DFT results

According to PW91, gamma-Ni has a DOS near E$_F$ (about ±0.2 eV) of 1.616 states/eV per atom, a ⟨v$_F$⟩ of 2.895 10⁵ m/s, a spin polarization around the Fermi energy of -78.98 % and a maximum spin magnetic moment on a single atom of 0.633 μ_B. As measured, it has an ordered moment of 0.6 μB (fcc, for Ni, 0 K, neutron diffraction).

According to GGA-PBEsol, PtNi2Al3 [Fmm2] (+2.4% uniaxial strain along [100], other dimensions held) has a DOS near E$_F$ (about ±0.2 eV) of 0.397 states/eV per atom, a strain energy of 5.856 meV atom⁻¹ and a uniaxial stress (tension positive) of 5.758 GPa.

According to GGA-PBE, Ni$_2$Ge [P6$_3$/mmc] (at 10 GPa) (remark: doubtful: the average over energy may be far from the value at the Fermi level itself, and can even change the other way) has a DOS near E$_F$ (about ±0.2 eV) of 0.592 states/eV per atom.

At the GGA-PBE level, Fe3CoB4 [Pm] shows a DOS near E$_F$ (about ±0.2 eV) of 0.695 states/eV per atom, a spin polarization around the Fermi energy of -71.69 % and a maximum spin magnetic moment on a single atom of 1.295 μ_B.

At the PBE+D3(BJ) level, WHfSe2Te2 [P-6m2] (-1% uniaxial strain along [11-20]) shows a DOS near E$_F$ (about ±0.2 eV) of 0.562 states/eV per atom, a strain energy of 0.407 meV atom⁻¹ and a uniaxial stress (tension positive) of -0.599 GPa.

At the GGA-PBE level, GeTaCSn [P3m1] (at 12 GPa) shows a DOS near E$_F$ (about ±0.2 eV) of 0.633 states/eV per atom.

At the GGA-PBEsol level, Co$_3$ZrB$_2$ [P6/mmm] (under uniaxial strain of +2% in the [11-20] direction, other dimensions fixed) shows a DOS near E$_F$ (about ±0.2 eV) of 0.557 states/eV per atom, a strain energy of 5.565 meV atom⁻¹ and a uniaxial stress (tension positive) of 8.693 GPa.

According to GGA-PBE, Al$_2$Cu$_3$Rh$_3$ [R-3m] (at 2 GPa) has a DOS near E$_F$ (about ±0.2 eV) of 0.737 states/eV per atom.

According to WC, NiPdPtCo [Cmmm] (under uniaxial strain of +1.5% in the [001] direction, other dimensions fixed) has a DOS near E$_F$ (about ±0.2 eV) of 1.256 states/eV per atom, a spin polarization around the Fermi energy of -64.04 % and a maximum spin magnetic moment on a single atom of 1.938 μ_B.

At the LDA level, CrNb$_4$N$_5$ [R-3m] shows a DOS near E$_F$ (about ±0.2 eV) of 0.475 states/eV per atom, a spin polarization around the Fermi energy of -7.96 % and a maximum spin magnetic moment on a single atom of 1.668 μ_B.

According to GGA-PBE, CdEuSTe [R3m] (remark: doubtful) has a DOS near E$_F$ (about ±0.2 eV) of 0.357 states/eV per atom and a spin polarization around the Fermi energy of 78.39 %.

At the r²SCAN level, NiCoV$_6$ [Pm-3] shows a DOS near E$_F$ (about ±0.2 eV) of 0.995 states/eV per atom.

According to optB88-vdW, Nb$_2$CN [P4/mmm] (sheared by +1.5% between the [001] and [110] axes) (remark: doubtful: the differences between the cells may be largely numerical noise or rounding) has a DOS near E$_F$ (about ±0.2 eV) of 0.464 states/eV per atom.

According to PW91, MnCoNi2 [Pmmm] (-2.4% biaxial strain in the (001) plane) (remark: not the ground state) has a DOS near E$_F$ (about ±0.2 eV) of 1.282 states/eV per atom, a ⟨v$_F$⟩ of 2.014 10⁵ m/s, a spin polarization around the Fermi energy of 7.18 % and a maximum spin magnetic moment on a single atom of 2.418 μ_B.

At the GGA-PBE level, In$_2$CdGeO$_6$ [P-6m2] shows a DOS near E$_F$ (about ±0.2 eV) of 0.081 states/eV per atom.

According to rev-vdW-DF2, fluorite-type CoSi2 [Fm-3m] (-0.8% biaxial strain in the (001) plane) has a DOS near E$_F$ (about ±0.2 eV) of 0.350 states/eV per atom, a ⟨v$_F$⟩ of 7.315 10⁵ m/s, a strain energy of 1.008 meV atom⁻¹ and a mean biaxial stress (tension positive) of -1.636 GPa.

According to GGA-PBEsol, Ni$_4$Co$_2$FeMn [Pmm2] (ε_[001] = +2.4%, uniaxial) has a DOS near E$_F$ (about ±0.2 eV) of 0.986 states/eV per atom, a spin polarization around the Fermi energy of -13.31 %, a maximum spin magnetic moment on a single atom of 2.937 μ_B, a strain energy of 3.042 meV atom⁻¹ and a uniaxial stress (tension positive) of 4.033 GPa.

At the optB88-vdW level, HfTeSe [P3m1] shows a DOS near E$_F$ (about ±0.2 eV) of 0.092 states/eV per atom.

According to r²SCAN, PdCo$_3$ [C2/m] (FM state) has a DOS near E$_F$ (about ±0.2 eV) of 0.788 states/eV per atom, a ⟨v$_F$⟩ of 3.813 10⁵ m/s, a spin polarization around the Fermi energy of -68.75 % and a maximum spin magnetic moment on a single atom of 1.953 μ_B.

At the r²SCAN level, GeSn$_2$ [P-3m1] (at 1.5 GPa) shows a DOS near E$_F$ (about ±0.2 eV) of 0.053 states/eV per atom.

According to GGA-PBEsol, ordered Cd$_{0.5}$Zn$_{0.5}$Se [R-3m] (remark: doubtful) has a DOS near E$_F$ (about ±0.2 eV) of 0.243 states/eV per atom.

At the LDA level, hcp Rh shows a DOS near E$_F$ (about ±0.2 eV) of 1.566 states/eV per atom and a ⟨v$_F$⟩ of 4.015 10⁵ m/s.

At the GGA-PBE level, BiCuSe$_2$ [R3m] shows a DOS near E$_F$ (about ±0.2 eV) of 0.356 states/eV per atom and a ⟨v$_F$⟩ of 3.316 10⁵ m/s.

At the r²SCAN level, Pb$_3$CoS$_4$ [Cmmm] (remark: not the ground state) shows a DOS near E$_F$ (about ±0.2 eV) of 0.177 states/eV per atom, a spin polarization around the Fermi energy of -67.74 % and a maximum spin magnetic moment on a single atom of 2.390 μ_B.

According to GGA-PBEsol, PtVSi [F-43m] (with the lattice vectors of VRuSi) has a DOS near E$_F$ (about ±0.2 eV) of 0.755 states/eV per atom, a ⟨v$_F$⟩ of 1.940 10⁵ m/s, a spin polarization around the Fermi energy of 86.36 %, a G$_{VRH}$ of 52.58 GPa, a Young's modulus (Voigt–Reuss–Hill average) of 146.8 GPa and an elastic stiffness c11 of 277.2 GPa.

At the PBEsol+SOC level, WN [P-6m2] (with the lattice vectors of WC) shows a DOS near E$_F$ (about ±0.2 eV) of 0.546 states/eV per atom and a ⟨v$_F$⟩ of 6.293 10⁵ m/s.

At the GGA-PBEsol level, V$_2$N [P-3m1] shows a DOS near E$_F$ (about ±0.2 eV) of 0.540 states/eV per atom and a ⟨v$_F$⟩ of 4.108 10⁵ m/s.

At the LDA level, VZrS2Se2 [P3m1] shows a DOS near E$_F$ (about ±0.2 eV) of 0.393 states/eV per atom, a spin polarization around the Fermi energy of 50.78 % and a maximum spin magnetic moment on a single atom of 1.008 μ_B.

According to GGA-PBE, SnNi$_2$LaSi [I4mm] has a DOS near E$_F$ (about ±0.2 eV) of 0.770 states/eV per atom.

At the GGA-PBEsol level, Mg$_3$Sb$_2$P$_4$ [P-43m] shows a DOS near E$_F$ (about ±0.2 eV) of 0.230 states/eV per atom.

According to GGA-PBEsol, ZrHf$_2$Ta$_3$Sb$_2$ [Pm] has a DOS near E$_F$ (about ±0.2 eV) of 1.091 states/eV per atom.

According to GGA-PBE, GeAs$_2$Te$_4$ [I-4m2] (at 2 GPa) (remark: doubtful) has a DOS near E$_F$ (about ±0.2 eV) of 0.370 states/eV per atom.